MgZnSe2 [P3m1] by PBE => stiffness matrix element C13 31.02 GPa, stiffness matrix element C33 91.29 GPa, stiffness matrix element C44 16.55 GPa
Rb2NaScF6 [Fm-3m] by HSE06 => calculated minimum direct energy gap 9.313 eV
ε-TiH2 [I4/mmm, no. 139], +1% biaxial strain parallel to (110) by WC => density of states within about 0.2 eV of the Fermi energy 0.411 states/eV per atom, mean magnitude of the group velocity on the Fermi surface 2.264 10⁵ m/s
SnGe2Si3N8 [Pm, no. 6], +2% [010] uniaxial strain, lateral dimensions fixed by PBE => average nearest-neighbor distance ⟨dNN⟩ 1.800 Å, shortest Sn–X distance (X in the first shell) 1.983 Å, longest Sn–X distance (X = first-shell neighbor) 2.030 Å
TaNbO5 (tantalum niobium oxide) [P2/m, no. 10], +0.5% biaxial strain parallel to (100) by r2SCAN => longest O–X distance (X = first-shell neighbor) 2.087 Å, out-of-plane strain ε⊥ for the (100) orientation -0.356 %
Mo3NbS3Se2Te3 [Pm, no. 6], +2.25% [100] uniaxial strain, lateral dimensions fixed by PBE+D3(BJ) => average nearest-neighbor distance ⟨dNN⟩ 2.519 Å, shortest Se–X distance (X in the first shell) 2.525 Å, longest Se–X distance (X = first-shell neighbor) 2.564 Å
H4AsF [P63mc, no. 186] by PBE => conduction-band effective mass 0.59 m₀
VW2MoS8 (vanadium tungsten molybdenum sulfide) [P3m1, no. 156], pressure: 2 GPa by LDA => net spin moment 0.00 Bohr magnetons per atom
intermetallic MgRuSn4 [I4/mcm, no. 140] by PBEsol (remark: doubtful) => density of states within about 0.4 eV of the Fermi energy 0.264 states/eV per atom
W2MoCrN4 (tungsten molybdenum chromium nitride) [P-3m1, no. 164], uniaxially strained by -3% along [0001] by r2SCAN (remark: doubtful) => mean strain normal to the load axis 0.752 %
MoCoSi (molybdenum cobalt silicide) [F-43m, no. 216] by WC => net spin moment 0.17 Bohr magnetons per atom
Ti3TaGe4Si4 [C2, no. 5] by PET-OMat-S (machine-learned potential) => ΔEf -0.45 eV per atom